Calculated properties

1. La₂MgGa₇ in P4̄m2: r2SCAN bare conduction-electron plasma energy E_p 4.17 eV, lowest unscreened intraband plasma energy over electric-field directions 4.11 eV, lowest plasmon energy 13.34 eV, α_s (opaque sample) 37 %, luminous transmittance of a 10 nm thick film 16 %, energy width ΔE of the hyperbolic window 0.00 eV
2. Ni₇P₃ in R3̄: r2SCAN density of electronic states at ε_F 0.42 per eV per atom
3. Cu7Ag in P4/mmm: r2SCAN average volume of copper atoms by Bader partitioning 11.7 Å^3, average volume of silver atoms by Bader partitioning 15.5 Å^3
4. Sc₃IrAg₂ in Cmmm: r2SCAN L* (CIELAB colour) 70, a* 6, colour coordinate b* 13, CIELAB chroma C* 15